LAK with a full core hole on r2SCAN geometries run on a-InGaZnO4 model prepared by cooling at 270 K/ps, O atom (neighbours Ga at 1.80 Å (which has 4 O), Ga at 1.94 Å (4 O), In at 2.11 Å (5 O)), defect-free, quenched sample 6, rearranged to a lower form, 1 eV broadening, energy scale calibrated to ZnO's measured peak (remark: such values missed their lab check; a learned potential made the glass) finished: rising-edge energy at 0.25 Mb in the O K-edge absorption spectrum = 532.24 eV, O K-edge XAS centroid (528–548 eV) = 538.74 eV, energy position of peak 1 of 3 in the O K-edge X-ray absorption near-edge structure = 535.1 eV, O K-edge absorption peak energy (2nd of 3 peaks) = 539.3 eV, E_peak (O K-edge absorption, peak 3 of 3) = 544.8 eV